Calculations on the gas-phase ion-pair formation e⁻ + AsH2(NH2) → AsH2⁺ + NH2⁻ + e⁻ with ωB97M-V//ωB97X-D3(BJ) (remark: not checked against measurements) yield a minimum energy thermochemically required for the reaction at 0 K of 11.33 eV.